Computed values

Crystal & Space group & Case & Theory & Remark & Result \\
\hline
amorphous 10:1:1 indium-gallium-zinc oxide & - & O atom (bonded to 3 In and 1 Zn; 3.60 Å from the defect) at an O vacancy (charge 0; the missing O was bonded to 3 In; nearest metals In at 1.7 Å, In at 2.1 Å, In at 2.1 Å, In at 3.1 Å and In at 3.6 Å) & LAK on r²SCAN geometries & such values missed their lab check; a learned potential made the glass & nuclear quadrupole coupling constant C_Q of ¹⁷O 3.45 MHz \\
alpha-alumina & R$\bar{3}$c, no. 167 & P$_{Al}$ & DD-RSH-CAM & a further charge may be stable & q$_{max}$ (stable charge states) 2 e; q$_{min}$ (lowest stable charge state) -4 e \\
reaction ring-C6* → chain-C6* on Al-terminated θ-CuAl2(001) & - & chain-C6: a chain of bare carbon atoms, ring-C6: a ring of bare carbon atoms & harmonic transition-state theory on optB88-vdW//rev-vdW-DF2 & the same calculation in rev-vdW-DF2 missed its lab check on barriers; the surface itself rearranges & base-10 logarithm of the forward reaction rate constant in s⁻¹ at 200 °C 1.5; base-10 logarithm of the forward reaction rate constant in s⁻¹ at 300 °C 3.6; base-10 logarithm of the forward reaction rate constant in s⁻¹ at 400 °C 5.2 \\
hafnium & P6$_3$/mmc, no. 194 & N interstitial migration & r²SCAN+rVV10 on rescaled r²SCAN geometries & the same calculation in r2SCAN missed its lab check on diffusivities & 3D migration energy barrier E$_m$ without zero-point correction 2.86 eV; migration energy E$_m$ for three-dimensional diffusion including r2SCAN ZPE 2.85 eV \\
the gas-phase reaction ZnMeI → ZnMe + I & - & - & a collision-limit estimate on r²SCAN-D4//PBE0-D3(BJ) & not checked against measurements & maximum possible log10 k∞ at 200 °C, k∞ in s⁻¹ -20.1; maximum possible log10 k∞ at 300 °C, k∞ in s⁻¹ -13.8; maximum possible log10 k∞ at 400 °C, k∞ in s⁻¹ -9.3 \\
an isolated pair of neutral Kr and Pd atoms & - & lowest electronic state found, relative to the separate atoms & scalar-relativistic ωB97M-V & not checked against measurements & interaction potential at an internuclear distance of 1.3 Å 48.33 eV; interaction potential at an internuclear distance of 1.4 Å 31.23 eV; interaction potential at an internuclear distance of 1.5 Å 20.11 eV; interaction potential at an internuclear distance of 1.6 Å 12.81 eV; interaction potential at an internuclear distance of 1.8 Å 4.915 eV; interaction potential at an internuclear distance of 2 Å 1.651 eV \\
cubic SiC (3C, F-43m) with 3.12% of the carbon atoms replaced by aluminum (1.5×10²¹ cm⁻³) & - & periodic array of neutral dopants, at the undoped r2SCAN lattice, no spin-orbit coupling & LAK on r²SCAN geometries & not checked against measurements; the valence band edge is ill-defined & doping-induced shift of the lowest level of the split valence band edge (majority spin) -0.295 eV; spectral weight, lowest split VBM level (majority spin) 74 %; shift due to doping of the second-lowest majority-spin level arising from the splitting of the valence band maximum (VBM) 1.228 eV; VBM spectral weight in the second lowest of its split levels (majority spin) 22 % \\
Ir_5 cluster adsorbed on Rh(111) & - & unreacted with the surface & RPBE & the same calculation in r2SCAN+rVV10 missed its lab check & energy of the heaped or upright form less the flat-lying form 0.45 eV \\
clean Mo(110) surface & - & reaction MoCl5 → MoCl4* + Cl* at a full inhibitor layer of acetic acid (bound by AcOH → C2H3O* + O* + ½ H2; 3.9 per nm²), 1.54 nm² cell, gas at 10 Pa & transition-state theory on rev-vdW-DF2//r²SCAN+rVV10 & not checked against measurements; from a constrained structure, not a true saddle; with estimated vibrations & log10 of the site-normalized net reaction rate in s⁻¹ at 250 °C, with competing channels neglected 4.1; log10 of the site-normalized net reaction rate in s⁻¹ at 400 °C, with competing channels neglected 4.0; log10 of the site-normalized net reaction rate in s⁻¹ at 550 °C, with competing channels neglected 1.4 \\
gaseous Si(nBu)F2⁺ & - & singlet, cation of: butyldifluorosilicon & ωB97X-D3(BJ) & - & Si–C interatomic distance (central atom to ligand) 1.815 Å; Si–F interatomic distance (central atom to ligand) 1.554 Å; smallest C–Si–F bond angle 121 deg; largest carbon–silicon–fluorine bond angle 123 deg; bond angle ∠(F–Si–F) 113 deg \\
β-Si3N4 & P63/m & interstitial C, net spin 1 μB at charge -1 and 0 μB at charge -2, in a metastable form at charge -2 & DD-r²SCAN & such values missed their lab check & structural relaxation energy of the q = -1 state from the atomic positions of the q = -2 state 1.83 eV; structural relaxation energy of the q = -2 state from the atomic positions of the q = -1 state 1.07 eV \\
a-SiO$_2$ functionalized with OH at 4.1 groups/nm² & - & O atom (in H2HfO2; bonded to H and Hf; one of 2 alike) of the adsorbed product of the step O-H* + O-Hf(OH)3* → (O)2Hf(OH)2* + H2O (earlier: HfCl4 binds at O-H and loses Cl as HCl, then H2O replaces the grafted group's Cl with OH, releasing HCl (three times)), coverage 0.69 per nm² & r²SCAN on r²SCAN+rVV10 geometries & one small patch, and a learned potential made the glass; the surface is metastable, as it has a lower form; the product may have lower forms & ground-state partial charge on O from Bader analysis -1.29 e; QTAIM charge of O in the presence of the core hole, including the hole's charge -0.88 e; adsorbate Bader electron gain in the core-hole state (overstates charge transfer) 0.21 \\
amorphous In$_2$O$_3$ & - & In atom (bonded to 5 O at 2.07 to 2.34 Å), defect-free, quenched sample 1 & LAK on r²SCAN geometries & such values missed their lab check, which had only other elements; a learned potential made the glass & quadrupole coupling constant C_Q of ¹¹⁵In -149 MHz \\
wurtzite Al$_{0.67}$Sc$_{0.33}$N doped with 16.7% B on the cation sites & - & (0001) film at -1% biaxial strain, one quasi-random Al24Sc16B8N48 cell & DFT (LDA) & the same calculation in r2SCAN+rVV10 missed its lab check & high-frequency dielectric constant perpendicular to the c axis 5.79; ε$_{zz}$^∞ (z ∥ c) 5.89 \\
IGZO & P2/m, no. 10 & V$_{In}$, with its cations ordered, in its lowest form at each charge & HSEsol & a doubtful state; the supercell may bias an open shell's anisotropy; not checked against measurements & formation energy sensitivity to equibiaxial tensile strain in the (001) plane for the defect with charge 0, ∂E$_{form}$/∂ε 62 meV/%; dE_f/dε (uniaxial stress ∥ [100], tensile ε > 0, q = 0) 21 meV/% \\
gaseous SbO(OH)2 & - & name: dihydroxooxoantimony & binary-encounter-Bethe (BEB) theory on Hartree-Fock orbitals with an ωB97M-V threshold & not checked against measurements & 12 eV total electron ionisation (EI) cross-section 0.172 Å²; 15 eV total electron ionisation (EI) cross-section 0.664 Å²; 20 eV total electron ionisation (EI) cross-section 2.20 Å²; 30 eV total electron ionisation (EI) cross-section 4.81 Å²; 50 eV total electron ionisation (EI) cross-section 7.23 Å²; 70 eV total electron ionisation (EI) cross-section 8.01 Å² \\
aqueous [Al(C5H9NO2)(OH)(H2O)4]²⁺ & - & octahedral, singlet, ligand bound by 1 carboxyl O, protonated at amine N; ligand, in any protonation state: L-prolinate & B3LYP-D4/C-PCM with no outer waters & - & Al–O_carboxyl bond distance 1.894 Å; r(Al-OH) 1.775 Å; shortest Al–O(water) distance 1.936 Å; length of the longest aluminum–water bond 1.974 Å \\
(323) twin boundary of C11b-structured WSi$_2$ & - & - & LAK + Landauer transport & the same calculation in r2SCAN missed its lab check on pure metals' clean boundaries; sensitive to the cell, as the crystal has few channels & areal resistance 17.2 fΩ m²; mean reflection coefficient for electrons 70.3 %; ballistic Landauer conductance per unit area 0.04080 ×10¹⁵ S/m² \\
vapor-phase ligand metathesis of TaF$_5$ with SiCl$_4$ giving TaClF$_4$ and SiCl$_3$F & - & - & CCSD(T)//ωB97X-D3(BJ) & not checked against measurements; its basis overbinds saddles with such heavy atoms, so the barrier is probably too low & ΔH‡(298 K) relative to separated reactants on the singlet surface 53.5 kJ/mol \\
ruthenium & P6$_3$/mmc, no. 194 & H interstitial at the (10$\bar{1}$2) CTB & DFT (r2SCAN) & not checked against measurements & defect–fault interaction energy at the energetically preferred fault site, negative if attractive -0.110 eV \\
HfZrO4 & P-1 & Ga on Zr's site, an ordered alloy, with the pure elements as reservoirs & r²SCAN with HSE06 band edges & not checked against measurements & defect formation enthalpy with the Fermi energy at midgap 6.34 eV; most stable charge state with the Fermi level at midgap -1 e \\
non-crystalline In-Ga oxide of metal composition In:Ga = 3:1 & - & O atom (bonded to 4 In; 3.40 Å from the defect) at an O vacancy (charge 0; the missing O was bonded to 3 In; nearest metals In at 1.8 Å, In at 2.2 Å, In at 2.3 Å, In at 2.8 Å and Ga at 3.8 Å) & DFT (r2SCAN) & such values missed their lab check; a learned potential made the glass & nuclear quadrupole coupling constant C_Q of ¹⁷O 2.09 MHz; quadrupolar asymmetry parameter η$_Q$ 0.66 \\
H/Si(001)-(2×1) (H on the remaining sites, one C at the other end of the first atom's dimer) & - & reaction Cl* + H* → HCl(g) (recombinative desorption) at neighbouring atoms of two dimers in one row (Si-Cl and Si-H), 2.36 nm² cell & transition-state theory on RPBE//r²SCAN+rVV10 & r2SCAN+rVV10 missed its lab check on barriers; a state with two lone dangling bonds may have a lower, spin-polarized form; the saddle may be that of another motion & log10 of k in 1/s for the activated step at a temperature of 400 °C -6.5; log10 of k in 1/s for the activated step at a temperature of 600 °C -1.6; log10 of k in 1/s for the activated step at a temperature of 800 °C 1.6; log10 of k in 1/s for the activated step at a temperature of 1000 °C 3.7 \\
amorphous 5:1:3 indium-gallium-zinc oxide & - & Ga atom (bonded to 4 O; 3.13 Å from the defect) at an O vacancy (charge +2; the missing O was bonded to 2 In and 2 Zn; nearest metals Zn at 2.3 Å, In at 2.6 Å, Zn at 2.8 Å, In at 2.8 Å and Ga at 3.1 Å) & DFT (r2SCAN) & not checked against measurements; a learned potential made the glass; includes a lasting rearrangement of the glass; without the cell's charged background, about 0.2 eV higher per unit of positive charge; with the core hole its sign may differ & Ga 1s binding energy shift without final-state effects, relative to the Ga average in the defect-free film -0.33 eV; change in the atom's initial-state Ga 1s binding energy on introducing the defect -0.18 eV \\